{"compound": "Sr₄ZnIn", "space_group": "P4/mmm", "method": "optB88-vdW", "average DOS within approximately ±0.2 eV of the Fermi level [states/eV per atom]": 0.798}
{"compound": "Sc₂CSb", "space_group": "P6₃/mmc", "method": "DFT (PBEsol)", "average DOS within approximately ±0.2 eV of the Fermi level [states/eV per atom]": 0.284, "modulus of rigidity (Hill average) [GPa]": 66.28, "Young's modulus E in the Hill approximation [GPa]": 164.6, "elastic stiffness constant C11 [GPa]": 203.8, "elastic stiffness constant C12 [GPa]": 65.89, "elastic stiffness constant C13 [GPa]": 54.70}
{"compound": "LaCuAuAg", "space_group": "R3m", "method": "DFT (r2SCAN)", "average DOS within approximately ±0.2 eV of the Fermi level [states/eV per atom]": 0.576, "⟨vF⟩ [10⁵ m/s]": 4.991, "unscreened plasma energy averaged over polarisation directions [eV]": 4.324, "intraband plasma frequency ωp (E ∥ ab) [eV]": 4.776, "unscreened plasma frequency along c [eV]": 3.234, "mean ρ0 × λ over crystal directions [10⁻¹⁶ Ω m²]": 15.87}
{"compound": "Sc2SiGe", "space_group": "Amm2", "system": "+3.38% shear strain between [010] and [001]", "method": "DFT (r2SCAN)", "average DOS within approximately ±0.2 eV of the Fermi level [states/eV per atom]": 0.475, "⟨vF⟩ [10⁵ m/s]": 4.679, "strain energy [meV atom⁻¹]": 4.245, "σ_shear [GPa]": 2.151}
{"compound": "Ti₃N₂", "space_group": "R3̄m", "system": "on the lattice of Hf3N2", "method": "HISS", "average DOS within approximately ±0.2 eV of the Fermi level [states/eV per atom]": 0.253}
{"compound": "Au₃Ni₂In", "space_group": "P6̄m2", "method": "AM05", "average DOS within approximately ±0.2 eV of the Fermi level [states/eV per atom]": 0.626}
{"compound": "NbVW₂", "space_group": "F4̄3m", "method": "rSCAN", "average DOS within approximately ±0.2 eV of the Fermi level [states/eV per atom]": 0.794, "⟨vF⟩ [10⁵ m/s]": 5.826}
{"compound": "ScZrCuZn", "space_group": "P4mm", "method": "PBEsol+SOC", "average DOS within approximately ±0.2 eV of the Fermi level [states/eV per atom]": 1.109, "maximum local spin moment [μ_B]": 0.186, "max. abs. orbital moment on a single atom [μ_B]": 0.005}
{"compound": "V₂Ru₃Zn", "space_group": "P4/mmm", "method": "DFT (PBEsol)", "average DOS within approximately ±0.2 eV of the Fermi level [states/eV per atom]": 0.648, "modulus of rigidity (Hill average) [GPa]": 108.4, "Young's modulus E in the Hill approximation [GPa]": 283.4, "elastic stiffness constant C11 [GPa]": 383.4, "elastic stiffness constant C12 [GPa]": 200.1, "elastic stiffness constant C13 [GPa]": 172.8}
{"compound": "LaAu2ZnSi", "space_group": "I-4m2", "system": "on the lattice of LaAu2ZnAl", "method": "DFT (PBEsol)", "average DOS within approximately ±0.2 eV of the Fermi level [states/eV per atom]": 0.494, "unscreened plasma energy averaged over polarisation directions [eV]": 4.525, "intraband plasma frequency ωp (E ∥ ab) [eV]": 4.862, "unscreened plasma frequency along c [eV]": 3.764, "mean ρ0 × λ over crystal directions [10⁻¹⁶ Ω m²]": 14.86, "ρλ perpendicular to the c-axis [10⁻¹⁶ Ω m²]": 12.76}
{"compound": "Ba₂AlSi₃", "space_group": "Imm2", "system": "on the lattice of Ca2AlSi3", "method": "BEEF-vdW", "average DOS within approximately ±0.2 eV of the Fermi level [states/eV per atom]": 0.462}
{"compound": "ZrIrZnIn", "space_group": "F4̄3m", "system": "+1% uniaxial strain along [110]", "method": "DFT (PBEsol)", "average DOS within approximately ±0.2 eV of the Fermi level [states/eV per atom]": 0.213, "⟨vF⟩ [10⁵ m/s]": 2.653, "strain energy [meV atom⁻¹]": 0.132, "σ_uniaxial (tensile > 0) [GPa]": 0.371}